DFT results

* ordered Ba0.5Sr0.5O (P4/mmm): r²SCAN+rVV10 ΔH_f -2.89 eV atom⁻¹